With r²SCAN+rVV10, we obtain for the reaction O-H* + Ge2H6 → O-GeH3* + GeH4 (first ligand exchange; GeH3 = germyl) on α-cristobalite SiO<sub>2</sub>(101) slab with 4.9 single Si–OH groups per square nanometer of surface (simulation box cross-sectional area: 1.63 nm2) a highest occupied level of the slab (after the step, with any gaseous product gone, relative to vacuum) of -7.75 eV, a lowest unoccupied level of the slab (after the step, with any gaseous product gone, relative to vacuum) of -1.33 eV and a change in the cell's outward dipole (after the step, with any gaseous product gone, from the surface before the step) of 0.30 e Å.